First-principles data

According to r²SCAN+U, cubic Cu3Ga2O12W2 (Pn-3, no. 201) has a volume of 10.5 Å³ per atom.
According to r2SCAN, Sr6Ni3O11 (Immm) has a D_calc of 5.49 g/cm3, a decomposition energy (negative if stable) of 15 meV per atom, an E_coh per atom of 5.08 eV per atom and a density of states at the Fermi level of 0.16 per eV per atom.
At the HSE06 level, cubic La5Nd3O12 (I2_13, no. 199) (remark: 4f levels left out) shows a calculated energy gap of 5.12 eV.
According to r2SCAN, a (001)-oriented tetragonal BaPtZn surface (P4/nmm, no. 129) has a specific surface energy of 0.26 J/m².
According to r2SCAN, the (111) surface of Hg2Mn2O7 (Fd-3m) has a specific surface energy of 0.54 J/m².
At the HSE06 level, rhombohedral Ni4O8Zn (R-3m, no. 166) shows a calculated energy gap of 1.57 eV.
At the r2SCAN level, tetragonal NbSeZr (P4/nmm, no. 129) shows a D_calc of 7.02 g/cm3, an E_coh per atom of 5.82 eV per atom and a density of states at the Fermi level of 0.574 per eV per atom.
At the r2SCAN level, rhombohedral CaN27Nb6Zr20 (R-3m, no. 166) shows a B0 of 261 GPa.